DFT results

Compound & Space group & Case & Theory & Remark & Result \\
\hline
monoclinic ZrO2 & P21/c & Ag on Zr's site, charge 0, spin 1/2, about C1 symmetry, nucleus: O with 1 Ag at 1.98 Å and 2 Zr at 2.10 to 2.15 Å, 2.77 Å from the atom with the most spin & HSE & a lower, rearranged state exists & principal ¹⁷O hyperfine value (smallest in size) -2.59 MHz; principal ¹⁷O hyperfine value (middle in size) -2.81 MHz; principal ¹⁷O hyperfine value (largest in size) -14.2 MHz; core-polarization part of the isotropic ¹⁷O hyperfine coupling 3.09 MHz \\
tetragonal Al₃Hf & I4/mmm & isolated 1.88 nm thick (112) slab, D022 structure, 8 atomic layers & r²SCAN & - & density of states at the Fermi level 0.346 states/(eV atom) \\
hydroxylated α-Al2O3(1-102), with 4.1 terminal OH and 4.1 bridging OH per nm² & - & band of the bend of OH bonded to three Al (the 2nd highest in wavenumber of 4 such; one mode per cell) at the reacting site after the step O-H* + SiMe3(NMe2) → O-SiMe3* + HNMe2, 1.2 nm² cell & r²SCAN+rVV10 & such values missed their lab check in r2SCAN+rVV10; the product may have lower forms & harmonic wavenumber 1184 cm-1; harmonic wavenumber with D in place of H 864 cm-1 \\
Cu2O & Pn-3m & Cl on O's site, net spin 1 μB at charge 0 and 0 μB at charge -1, in a metastable form at charge -1 & HISS & it has rearranged away from the named sites; one charge is never the lowest (negative U) & mass-weighted displacement ΔQ between the charge states (0/-1) 4.29 amu^½ Å; largest displacement of an atom between the charge states (0/-1) 0.43 Å \\
cubic Nb & Im3̄m & solute Ir atoms & RPBE on r²SCAN geometries & the same calculation in r2SCAN missed its lab check on differences between solutes & equilibrium activation energy of diffusion by vacancies, from its most stable site 4.15 eV \\
h-BN & - & Si-vacancy pair (Si_B–V_N), at the measured lattice, charge -2, atom: B with 2 N at 1.43 to 1.48 Å and 1 Si at 1.94 Å, 1.9 Å from the defect & PBEsol ΔSCF on r²SCAN geometries & such values missed their lab check, which had only other elements & core-level B 1s binding-energy shift (relative to the perfect crystal) -3.90 eV \\
single Sn adatom on the Rh(110) surface & - & - & RPBE & the same calculation in r2SCAN+rVV10 missed its lab check on metal adatoms & adsorption energy from the free atom (negative if bound) -4.663 eV \\
hydroxylated monoclinic HfO2(-111), with 2.3 terminal OH and 2.3 bridging OH per nm² & - & reaction O-H* + NbCl5 → O-NbCl4* + HCl (first ligand exchange), 1.31 nm² cell & rev-vdW-DF2//r²SCAN+rVV10 & r2SCAN+rVV10 missed its lab check on barriers; a surface atom is also pulled from its site; other bonds change too; the path ends above the lowest product, and the step's own rise may be far lower; the saddle covers only part of the step & overall barrier (largest rise from any state to a later one, desorption included) 1.29 eV \\
Y₂Si₂O₇ in the amorphous state & - & one H2 molecule, at one cell's lowest site, centred 2.44 Å from the nearest atom of the undisturbed glass, closest contact H to O 2.24 Å, at rest & r²SCAN+rVV10 & a learned potential made the glass & Bader charge of the molecule 0.00 e; bond length in the molecule 0.754 Å; largest displacement of an atom of the glass 0.16 Å; strain energy of the glass 0.04 eV \\
trigonal Nb₂N & P3̄1m & Rh substitutional on Nb & PBEsol on r²SCAN geometries & not checked against measurements & solution energy (against bulk Rh and bulk Nb) 2.19 eV \\
hexagonal Ru & #194 & defect pair of copper and off-center fluorine, each replacing one ruthenium atom,, supercell of 96 sites, pair distance 2.19 Å, ideal sites 2.71 Å apart, 3 shared host neighbours, F with 3 neighbouring Ru & r²SCAN & this method missed its lab check on indium's pairs in Cu and Ag; may include binding to the vacancy beside F & binding energy (positive if they attract) 0.376 eV \\
layer of atomic H on the ferromagnetic Co(0001) surface & - & 14.7 H atoms/nm² & RPBE on rescaled rev-vdW-DF2 geometries & the same calculation in rev-vdW-DF2 missed its lab check on pure metals & mean adsorption energy per H atom (H taken from gaseous ½ H2, negative if exothermic) -0.33 eV \\
aqueous Si-N scission with F⁻ as the etching species (SiF₃-N(CH₃)SiH₃ cluster for SiCN) & - & 3 further explicit waters, etchant at 1 mol/L, associative path & r²SCAN-D4/SMD//B3LYP-D4 & this method missed its lab check; ωB97M-V's Si-N barriers are far below those from measured etch rates & Gibbs energy barrier at 25 °C (largest rise from the reactants or any minimum reached first) 33.2 kJ/mol; log10 of the Eyring rate per bond in s⁻¹ (25 °C, 1 mol/L of etchant) 7.0 \\
aqueous silicon–hydrogen bond oxidation in the SiH(SiH₃)(OH)–H cluster model of Si with peracetic acid as the oxidizing agent & - & 3 further explicit waters, etchant at 1 mol/L, multistep oxidation & LC-ωPBE-D3(BJ)/SMD//B3LYP-D4 & this method missed its lab check & Gibbs energy of the reactant complex relative to the separated reactants (25 °C) 18.7 kJ/mol; Gibbs energy of the first intermediate relative to the separated reactants (adduct, 25 °C) 79.2 kJ/mol; Gibbs energy of the second transition state relative to the separated reactants (2 H transfers, 25 °C) 73.6 kJ/mol; Gibbs energy of the second intermediate relative to the separated reactants (adduct, 25 °C) 32.7 kJ/mol; Gibbs energy of the third transition state relative to the separated reactants (H-O forms, Si-H breaks, O-O breaks and 3 H transfers, 25 °C) 114.3 kJ/mol; Gibbs energy of the product complex relative to the separated reactants (25 °C) -428.6 kJ/mol \\
pristine (110) facet of GaP & - & reaction NH3(g) → NH2* + H* (dissociative adsorption; NH2 goes to the Ga atom and H to the P atom) at two bonded surface atoms (bare Ga and bare P), 1.25 nm² cell & r²SCAN+rVV10 & charges from the smooth valence density & total Bader charge of the atoms that came from the gas (at the transition state) -0.32 e; total Bader charge of the atoms that came from the gas (with the products adsorbed) -0.94 e \\
orthorhombic IrSi & Pnma & Br interstitial defect, another low site, Br takes a site of Si and pushes that atom out, Br next to 6 Ir and 2 Si, host Si displaced off the lattice sites, 0.14 Å from the nearest ideal Si site & r²SCAN & - & shortest Br-Ir distance 2.57 Å; shortest Br-Si distance 2.87 Å \\